Simulation summary

crystal & symmetry & system & measured & functional & calculated energy band gap [eV] \\
\hline
TiN & Fm-3m & on the lattice of ScN & unstrained TiN (rock-salt (B1), Fm-3m): band gap 0 eV (a metal, no gap) & DFT (LDA) & 0.00 \\
CaCu5-type LaCu$_{5}$ & - & - & band gap 0 eV (Haucke compound, a metal, no gap) & LAK & 0.00 \\